Calculated properties

VOCl3 on hydroxylated α-cristobalite SiO2(101) with 4.9 Q3 silanols per nm² (molecular adsorption, coverage 0.61 nm⁻²) was studied in ωB97M-V//r2SCAN+rVV10 (remark: the same calculation in r2SCAN+rVV10 missed its lab check), where its E_ad (negative values indicate attraction to the surface) equals -0.49 eV.

Within RPBE-D3//r2SCAN+rVV10, atomic F adsorbed on Si(100)-(2×1), with one Br on each dimer atom (coverage 0.85 per nm²) (remark: not checked against measurements; a bond of the surface opens) is found to have an E_ad (negative values indicate attraction to the surface) of -3.37 eV and an adsorption energy E_ads, with ½ E(F2) as the adsorbate reference of -2.39 eV.